Calculated properties

## Rb2P3 (Fmmm, orthorhombic), neutral V_Rb defect (10-fold site), 30-atom cell
PBEsol results
remark: doubtful
net magnetic moment of the simulation cell (spin only): 0.368 μ_B
highest spin moment of any atom: 0.028 μ_B

## Li2Cu2TeO6 (C2/m, monoclinic), Cd_Li defect, 1 in 8
BEEF-vdW results
remark: doubtful
net magnetic moment of the simulation cell (spin only): 0.055 μ_B
highest spin moment of any atom: 0.524 μ_B

## Cu8Sn (I4/mmm, tetragonal)
PBEsol results
remark: doubtful
DOS within ~0.2 eV of EF: 0.277 states/eV per atom

## CaPd4Ge2 (P42/mnm, tetragonal), Li_Pd defect, 1 in 16
MS0 results
DOS within ~0.4 eV of EF: 0.438 states/eV per atom